DFT results

| Compound | System | Functional | Bader charge of As (one atom 4.7 Å from the defect's centre) [e] |
|---|---|---|---|
| CuAu-type In0.5Ga0.5As | indium-on-arsenic antisite defect (In(As)), alternating In and Ga (001) planes (real alloy largely random), charge state 0 | r2SCAN | -0.69 |